Computed values

According to HSE06, Ge on N's site in free-standing monolayer h-BN (remark: depends on the cell's size; a lower bound, as the guest's own compounds aren't counted; not checked against measurements) has a formation energy at q = 0 under boron-rich conditions with diamond-cubic germanium as the Ge source of 5.28 eV and a formation energy at q = 0 under nitrogen-rich conditions with diamond-cubic germanium as the Ge source of 7.95 eV.